First-principles data

formula, space group, method, result, experimental value
ordered Cd0.5Mg0.5Te, "I-42d, No. 122", DFT-PBE, calculated density 4.606 g cm⁻³; ⟨dNN⟩ 2.829 angstrom; unit-cell edge length a 6.556 angstrom; c-axis length 13.15 angstrom; mean separation ⟨d⟩ between magnesium and its 4 closest neighbors 2.816 angstrom, -
La3ScO6, "R3, No. 146", DFT-PBE, calculated density 5.783 g cm⁻³; ⟨dNN⟩ 2.232 angstrom; unit-cell edge length a 6.031 angstrom; c-axis length 15.25 angstrom; mean separation ⟨d⟩ between lanthanum and its 6 closest neighbors 2.458 angstrom, -
ordered Sn0.5Si0.5O2, "Pc, No. 7", DFT-PBEsol, calculated density 3.721 g cm⁻³; ⟨dNN⟩ 1.740 angstrom; unit-cell edge length a 5.496 angstrom; lattice parameter b 8.061 angstrom; c-axis length 4.247 angstrom; cell angle beta (conventional cell) 90.75 degrees, -
Ga3Te2S, "C2/m, No. 12", r2SCAN+D3(BJ), calculated density 4.875 g cm⁻³; ⟨dNN⟩ 2.464 angstrom; unit-cell edge length a 17.67 angstrom; lattice parameter b 3.927 angstrom; c-axis length 10.16 angstrom; cell angle beta (conventional cell) 106.4 degrees, -
Nb3WS5Te3, "Cm, No. 8", PBE+D3(BJ), calculated density 6.669 g cm⁻³; ⟨dNN⟩ 2.518 angstrom; unit-cell edge length a 26.09 angstrom; lattice parameter b 3.323 angstrom; c-axis length 5.832 angstrom; cell angle beta (conventional cell) 97.95 degrees, -
NiPd3GeSi3, Pm, DFT-PBEsol, calculated density 7.814 g cm⁻³; ⟨dNN⟩ 2.384 angstrom; unit-cell edge length a 5.506 angstrom; lattice parameter b 3.436 angstrom; c-axis length 6.009 angstrom; cell angle beta (conventional cell) 90.25 degrees, -
MgZn3SSeTe2, "Pm, No. 6", DFT-PBEsol, calculated density 4.832 g cm⁻³; ⟨dNN⟩ 2.460 angstrom; unit-cell edge length a 6.842 angstrom; lattice parameter b 4.121 angstrom; c-axis length 7.149 angstrom; cell angle beta (conventional cell) 90.29 degrees, -
In5GaAs4N2, "P1, No. 1", DFT-PBE, calculated density 5.782 g cm⁻³; ⟨dNN⟩ 2.286 angstrom; unit-cell edge length a 6.934 angstrom; lattice parameter b 6.966 angstrom; c-axis length 6.995 angstrom; mean separation ⟨d⟩ between arsenic and its 4 closest neighbors 2.631 angstrom, -
Al8P6SbAs, "R3m, No. 160", DFT-PBEsol, calculated density 2.856 g cm⁻³; ⟨dNN⟩ 2.386 angstrom; unit-cell edge length a 3.951 angstrom; c-axis length 77.22 angstrom; mean separation ⟨d⟩ between arsenic and its 4 closest neighbors 2.438 angstrom; mean separation ⟨d⟩ between antimony and its 4 closest neighbors 2.588 angstrom, -
Zr2SnPtS8, "C2/m, No. 12", DFT-PBE, calculated density 4.479 g cm⁻³; ⟨dNN⟩ 2.483 angstrom; unit-cell edge length a 12.28 angstrom; lattice parameter b 7.373 angstrom; c-axis length 7.343 angstrom; cell angle beta (conventional cell) 122.9 degrees, -
WHfMo2S5Se3, "Pm, No. 6", PBE+D3(BJ), calculated density 6.881 g cm⁻³; ⟨dNN⟩ 2.454 angstrom; unit-cell edge length a 5.718 angstrom; lattice parameter b 3.272 angstrom; c-axis length 12.27 angstrom; cell angle beta (conventional cell) 90.75 degrees, -
ordered Ta0.25Nb0.75P, "C2, No. 5", DFT-r2SCAN, calculated density 7.626 g cm⁻³; ⟨dNN⟩ 2.535 angstrom; unit-cell edge length a 4.713 angstrom; lattice parameter b 11.44 angstrom; c-axis length 4.714 angstrom; cell angle beta (conventional cell) 90.08 degrees, -
InAlO3, "Cm, No. 8", DFT-PBE, calculated density 5.407 g cm⁻³; ⟨dNN⟩ 1.909 angstrom; lattice parameter b 3.178 angstrom; c-axis length 5.969 angstrom, -
Al5InP3As3, Cm, DFT-r2SCAN, calculated density 3.495 g cm⁻³; ⟨dNN⟩ 2.404 angstrom; unit-cell edge length a 20.74 angstrom; lattice parameter b 3.989 angstrom; c-axis length 6.912 angstrom; cell angle beta (conventional cell) 109.5 degrees, -
AsSbS3, "C2/m, No. 12", r2SCAN+D3(BJ), calculated density 4.092 g cm⁻³; ⟨dNN⟩ 2.368 angstrom; unit-cell edge length a 13.92 angstrom; lattice parameter b 3.653 angstrom; c-axis length 9.404 angstrom; cell angle beta (conventional cell) 96.34 degrees, "AsSbS3 (getchellite, P21/c): density 3.92 g/cm³ (measured specific gravity)"
Fe2Co6PdPtNi6, "I-42m, No. 121", DFT-PBEsol, calculated density 10.46 g cm⁻³; ⟨dNN⟩ 2.465 angstrom; unit-cell edge length a 5.015 angstrom; c-axis length 14.12 angstrom; mean separation ⟨d⟩ between platinum and its 12 closest neighbors 2.535 angstrom; mean separation ⟨d⟩ between palladium and its 12 closest neighbors 2.537 angstrom, -
Al4As3PO16, "I-4, No. 82", DFT-PBE, calculated density 2.562 g cm⁻³; ⟨dNN⟩ 1.687 angstrom; unit-cell edge length a 7.267 angstrom; c-axis length 15.21 angstrom; mean separation ⟨d⟩ between arsenic and its 4 closest neighbors 1.715 angstrom; mean separation ⟨d⟩ between phosphorus and its 4 closest neighbors 1.545 angstrom, -
ordered Sn0.6Si0.35Ge0.05, "Pm, No. 6", DFT-r2SCAN, calculated density 4.876 g cm⁻³; ⟨dNN⟩ 2.577 angstrom; unit-cell edge length a 7.482 angstrom; lattice parameter b 4.362 angstrom; c-axis length 17.84 angstrom; cell angle beta (conventional cell) 97.81 degrees, -
TaVSn2S6TeSe, "P3m1, No. 156", rVV10, calculated density 5.189 g cm⁻³; ⟨dNN⟩ 2.569 angstrom; unit-cell edge length a 3.627 angstrom; c-axis length 24.39 angstrom; mean separation ⟨d⟩ between tantalum and its 3 closest neighbors 2.529 angstrom; mean separation ⟨d⟩ between vanadium and its 3 closest neighbors 2.374 angstrom, -
NbSnSe4, P2/m, PBE+D3(BJ), calculated density 6.129 g cm⁻³; ⟨dNN⟩ 2.624 angstrom; unit-cell edge length a 5.835 angstrom; lattice parameter b 3.619 angstrom; c-axis length 6.770 angstrom; cell angle beta (conventional cell) 91.15 degrees, -
TiSn3O8, R-3, DFT-PBE, calculated density 6.651 g cm⁻³; ⟨dNN⟩ 2.035 angstrom; unit-cell edge length a 7.178 angstrom; c-axis length 8.930 angstrom; mean separation ⟨d⟩ between tin and its 6 closest neighbors 2.111 angstrom; mean separation ⟨d⟩ between titanium and its 6 closest neighbors 2.006 angstrom, -
KCuNb2O6, R32, DFT-r2SCAN, calculated density 5.369 g cm⁻³; ⟨dNN⟩ 2.060 angstrom; unit-cell edge length a 5.421 angstrom; c-axis length 14.02 angstrom; mean separation ⟨d⟩ between copper and its 3 closest neighbors 2.134 angstrom; mean separation ⟨d⟩ between potassium and its 3 closest neighbors 2.542 angstrom, -
Ti4Ta2HfVSi8, "Cmmm, No. 65", DFT-PBEsol, calculated density 7.110 g cm⁻³; ⟨dNN⟩ 2.571 angstrom; unit-cell edge length a 7.163 angstrom; lattice parameter b 8.808 angstrom; c-axis length 7.458 angstrom; mean separation ⟨d⟩ between vanadium and its 12 closest neighbors 2.723 angstrom, -
Ba2CaHfZr2O9, Amm2, DFT-PBE, calculated density 6.133 g cm⁻³; ⟨dNN⟩ 2.199 angstrom; unit-cell edge length a 4.183 angstrom; lattice parameter b 5.929 angstrom; c-axis length 17.90 angstrom; mean separation ⟨d⟩ between hafnium and its 6 closest neighbors 2.088 angstrom, -
PbSi2Ge3, Imm2, DFT-PBE, calculated density 5.261 g cm⁻³; ⟨dNN⟩ 2.499 angstrom; mean separation ⟨d⟩ between lead and its 4 closest neighbors 2.682 angstrom, -
HfZrTiSiO8, "P2, No. 3", DFT-PBEsol, calculated density 5.516 g cm⁻³; ⟨dNN⟩ 1.879 angstrom; unit-cell edge length a 5.370 angstrom; lattice parameter b 5.409 angstrom; c-axis length 5.563 angstrom; cell angle beta (conventional cell) 118.1 degrees, -
NiAg3In8, "P422, No. 89", DFT-PBE, calculated density 8.101 g cm⁻³; ⟨dNN⟩ 2.836 angstrom; unit-cell edge length a 6.861 angstrom; c-axis length 5.665 angstrom; mean separation ⟨d⟩ between silver and its 10 closest neighbors 2.956 angstrom; mean separation ⟨d⟩ between nickel and its 10 closest neighbors 2.837 angstrom, -
W3MoSe3S3Te2, Pm, r2SCAN+D3(BJ), calculated density 8.206 g cm⁻³; ⟨dNN⟩ 2.489 angstrom; unit-cell edge length a 5.717 angstrom; lattice parameter b 3.308 angstrom; c-axis length 13.22 angstrom; cell angle beta (conventional cell) 90.84 degrees, -
Sn4Se2TeS, C2/m, DFT-PBEsol, calculated density 6.161 g cm⁻³; ⟨dNN⟩ 2.951 angstrom; unit-cell edge length a 14.09 angstrom; lattice parameter b 4.232 angstrom; c-axis length 7.264 angstrom; cell angle beta (conventional cell) 99.47 degrees, -
RbTlGa2Se2Te2, "F222, No. 22", DFT-PBEsol, calculated density 6.076 g cm⁻³; ⟨dNN⟩ 2.730 angstrom; mean separation ⟨d⟩ between thallium and its 10 closest neighbors 3.493 angstrom; mean separation ⟨d⟩ between rubidium and its 10 closest neighbors 3.493 angstrom, -
Na3LiNb4O12, R3, DFT-PBE, calculated density 4.142 g cm⁻³; ⟨dNN⟩ 1.984 angstrom; unit-cell edge length a 5.353 angstrom; c-axis length 31.00 angstrom; mean separation ⟨d⟩ between lithium and its 6 closest neighbors 2.305 angstrom; mean separation ⟨d⟩ between sodium and its 6 closest neighbors 2.423 angstrom, -
Nb6AlSn, "Pm-3, No. 200", DFT-r2SCAN, calculated density 8.111 g cm⁻³; ⟨dNN⟩ 2.629 angstrom; unit-cell edge length a 5.241 angstrom; mean separation ⟨d⟩ between aluminum and its 12 closest neighbors 2.910 angstrom; mean separation ⟨d⟩ between tin and its 12 closest neighbors 2.950 angstrom, -